{"compound": "Ag2InAlO4", "space_group": "P-3m1", "system": "temperature: 300, carriers: electrons, doping: 19", "method": "r2SCAN", "AMSET n-type PF_best/PF_worst at 300 K and the optimal doping for the best axis": 1.5, "zT_max (n-type, 300 K, assumed κ_lat)": 0.12, "deformation potential Ξ of the conduction band [eV]": 5.9, "high-frequency dielectric constant ε_∞ used in the AMSET calculation": 5.2, "low-frequency dielectric constant used as input to AMSET": 9.8}